Calculated properties

[PBE+D3(BJ)] Zn2PBr [P3m1], ultrathin sheet, 3L: mean distance to the nearest neighbour = 2.367 Å, height between the outermost atoms = 17.38 Å, mean spacing of the layers = 6.844 Å
[GGA-PBEsol] NbMo2 [Fmmm], (100) surface, 4.8 Å film: mean distance to the nearest neighbour = 2.518 Å, distance between the film's outermost nuclei = 3.011 Å, shortest distance between two atoms = 2.467 Å